First-principles data

r²SCAN+D3(BJ)-ATM run on CuSe2Cl [P21/c, monoclinic], ultrathin sheet, 3-layer finished: calculated band gap = 0.78 eV [experiment: bulk CuSe2Cl (P21/c): optical gap = 1.6 eV (single crystal, 298 K, spectral reflectance)]
HSE run on RbAg2Cl3, slab model of the (010) surface, approximately 8 Å thick, indexed in the unit cell of the ordered structure finished: electron affinity = 2.93 eV
r²SCAN+SOC run on Hg2Mo2O7 [P2/c, monoclinic], Pt substituting for Hg (Pt_Hg), 1-in-8 replacement (remark: doubtful: it includes the strain energy of another functional's geometry) finished: substitution energy = 1.43 eV
r²SCAN run on Rb2KOCl [Cmcm, orthorhombic], (110) surface plane, 7.9 Å slab finished: electron affinity = 0.68 eV